First-principles data

According to DFT (PBEsol), a (10-11) film of Cr2Rh2C (about 9 Å thick (on the ordered crystal's own axes), with Fe for the outermost Cr) has a magnetic moment per atom of 0.25 μ_B/atom.
According to r2SCAN+SOC, Ca-site Ta (next to 6 Ge) in hexagonal InCaGe [#194] (1 out of 12) has a near-Fermi-level density of states (DOS, window half-width ≈ 0.4 eV) of 0.285 states/eV per atom.
According to DFT (PBEsol), the orthorhombic Cd2Ba(110) surface [#74] (6.6-Å-thick slab) has a workfunction of 2.93 eV.
According to DFT (PBEsol), the monoclinic FeSnMgF6(100) surface [#5] (10.5-Å-thick slab) has a magnetic moment per atom of 0.44 μ_B/atom.
According to DFT (PBEsol), rhombohedral Bi3Mn2 [#167] has a shear sound speed (polycrystalline) of 1.535 km/s and a ΘD (elastic) of 177.0 K.
At the PBEsol+DMFT level, a neutral vacancy on the N sublattice (next to 4 Hf and 2 Zr) in tetragonal NbZrHf2N4 [#123] (32-atom supercell) shows a maximum dynamically screened moment of a d shell in the paramagnetic state of 0.148 Bohr magnetons and a max. instantaneous d moment of 1.614 Bohr magnetons.
According to r2SCAN meta-GGA, a neutral vacancy on the Tl sublattice (6-fold site) in monoclinic Tl3Fr2I5 [#12] (30-atom supercell) has an average nearest-neighbor outward relaxation at the defect site of 0.181 Å and a greatest distance moved by any host atom of 0.435 Å.
At the r2SCAN+rVV10 level, the orthorhombic NiMgSi(110) surface [#62] (10.1-Å-thick slab) shows a surface energy per unit area of 1.97 J/m^2.
According to r2SCAN meta-GGA, orthorhombic Cu2GeSe3 [Imm2] has a near-Fermi-level density of states (DOS, window half-width ≈ 0.4 eV) of 0.170 states/eV per atom.
According to DFT (PBEsol), the (11-20) surface of PtSeTe [P3m1] (7.9 Å film) has a surface energy per unit area of 1.00 J/m^2.
According to HSE06 hybrid DFT, the tetragonal Au2Y(001) surface [#139] (17.9-Å-thick slab) has a calculated band gap of 0.00 eV.
At the SOGGA11 level, a neutral Y antisite on the Mg site in tetragonal Al4Pd3Y2Mg [#115] (40 atoms per supercell, pure elements as reference) (remark: doubtful: it includes the strain energy of another functional's geometry) shows a defect formation energy of 0.43 eV.
According to DFT (PBEsol), a (110) slab of AlGaGe (approximately 11 Å thick, indexed in the ordered unit cell, with In on the outermost Al sites) has a near-Fermi-level density of states (DOS, window half-width ≈ 0.2 eV) of 0.423 states/eV per atom.
At the DFT (PBEsol) level, a neutral P vacancy (site 1 of 5) in B6P5As [Cm] (24-atom cell, from the pure elements) (remark: doubtful: the cell, or its vacuum, may be too small for this result) shows a defect formation energy of 4.82 eV.
According to r2SCAN meta-GGA, As substituting for Te in Ag2ZnSnS3Te [P1] (1 in 4) has a calculated ε(lowest unoccupied) − ε(highest occupied) of 0.151 eV.
At the r2SCAN+SOC level, Nb-site Zr in trigonal NbTa2CN2 [#156] (1 out of 4) shows a substitution energy of 0.28 eV.
At the r2SCAN+D3(BJ) level, a neutral vacancy on the Hf sublattice (site 1 of 3) in monoclinic Hf3S2Se2Te2 [#5] (27-atom supercell) (remark: doubtful: the cell, or its vacuum, may be too small for this result) shows an average nearest-neighbor outward relaxation at the defect site of 0.087 Å and a greatest distance moved by any host atom of 0.476 Å.
According to r2SCAN meta-GGA, a neutral Ta vacancy in MgTaRh2 [I4/mmm] (32-atom cell) has an average nearest-neighbor outward relaxation at the defect site of -0.001 Å and a greatest distance moved by any host atom of 0.184 Å.
At the r2SCAN meta-GGA level, Sc4ZrCu5 [P4/mmm] shows an a of 3.225 Å, a unit-cell parameter c of 16.38 Å, a D_calc of 5.741 g/cm3, a mean nearest-neighbor separation of 2.804 Å and a minimum atomic pair distance r_min of 2.800 Å.
At the HSE06 hybrid DFT level, the cubic strontium hexafluorotitanate(001) surface [#225] (12.8-Å-thick slab) shows a calculated direct band gap of 6.886 eV.
At the HISS level, the tetragonal SnCdK2S4(100) surface [#82] (7.2-Å-thick slab) shows an ionization energy of 6.69 eV.
According to SCAN+rVV10, the monoclinic ordered InAs0.6Sb0.4(100) surface [#12] (9.3-Å-thick slab) (remark: doubtful: it includes the strain energy of another functional's geometry) has a surface energy per unit area of 0.62 J/m^2.
According to DFT (PBEsol), the tetragonal ordered Ba0.5Ca0.5Te2(100) surface [#125] (10.3-Å-thick slab) has an EA of 3.61 eV.
According to HISS, the antiferroelectric sodium cyanide(001) surface (14.6-Å-thick slab) (remark: doubtful: it includes the strain energy of another functional's geometry) has a surface energy per unit area of 0.45 J/m^2.